GGA-PBEsol predicts that C4MoNb2Ti (100) (I-4m2) (8.8 Å thick film) has a theoretical energy band gap of 0.0 eV.
MS-B86bl gives a sheet of PdGeSe4 (P2/m) (2 layers) an electron affinity of 5.2 eV.
r2SCAN meta-GGA gives substitutional Be on the Sn site in S2Sn (I4_1/amd) (1 of 8 replaced) (remark: doubtful: it includes the strain energy of another functional's geometry) a substitutional energy of 2.0 eV.
TASK gives AlPtTh (10-10) (P-62m) (12.5 Å thick film) a WF of 2.2 eV.
GGA-PBEsol predicts that substitutional In on the Ag site (11-fold site) in Ag3Cu2La2 (C2/m) (1 of 12 replaced) has a substitutional energy of -0.3 eV.
r2SCAN meta-GGA predicts that Au3BaGe (P4/nmm) has an E_f of -0.6 eV/atom.
r2SCAN meta-GGA predicts that substitutional Br on the O site (site 1 of 7) in Ba3O13V4 (C2/c) (1 of 26 replaced) has a substitutional energy of 3.9 eV.
r2SCAN+D3(BJ) predicts that Mo2S5SeTa (Cm) has an average volume per atom of 19 Å³/atom.
MACE-MPA-0 (machine-learned potential) gives Ba2NbO4 (I4/mmm) an E_f of -2.8 eV/atom.
PET-MAD-S 1.6 (machine-learned potential) gives AlGe4La2Zn3 (P-4m2) an E_f of -0.5 eV/atom.
r2SCAN meta-GGA gives In2NSb (Pmc2_1) a bulk modulus B0 of 72 GPa.
SevenNet-l3i5 (machine-learned potential) gives ordered ZrSb0.5P0.5 (P6_3/mmc) an average volume per atom of 21 Å³/atom.
HSE06 hybrid DFT predicts that MoZn3 (0001) (P6_3/mmc) (15.5 Å thick film) (remark: doubtful: it includes the strain energy of another functional's geometry) has a specific surface energy of 1.9 J m-2.
DFT-LDA gives a neutral Ti-on-Ni antisite in GeNiTi (P4/nmm) (24-atom supercell, elemental reference states) an E_f of 0.8 eV.
r2SCAN meta-GGA predicts that substitutional Mn on the Fe site (next to 4 Fe and 8 Ni) in Fe5Ni4 (I4/mmm) (1 of 15 replaced) has a substitutional energy of 0.2 eV.
HSE12s gives a neutral Cd vacancy in CsLiCdO2 (C2/m) (30-atom cell) a theoretical max. energy gap near EF of 1.395 eV, a theoretical E_LUMO − E_HOMO of 0.349 eV, a total magnetization of the cell of 2 μ_B and a maximum local spin moment of 0.848 μ_B.